First-principles data

H at an interstitial site complexed with a Zn atom occupying an Al lattice site in α-Al₂O₃ (charge +1, spin 1/2, about C1 symmetry, nucleus: Al with 6 O at 1.84 to 1.95 Å, 1.93 Å from the atom with the most spin) was studied in DFT-HSE06 (remark: the sign means little, as η is near 1), where its ²⁷Al quadrupolar coupling constant equals 3.65 MHz and its asymmetry parameter η equals 0.92.
Within PBEsol on HSE06 geometries, a Zn atom occupying an Al lattice site in AlN (charge 0, spin 1/2, about C3v symmetry, nucleus: Al with 4 N at 1.89 to 1.90 Å, 4.91 Å from the atom with the most spin, mean of 3 alike) is found to have a ²⁷Al quadrupolar coupling constant of 1.27 MHz and a Voronoi spin population of the atom of 0.004 electrons.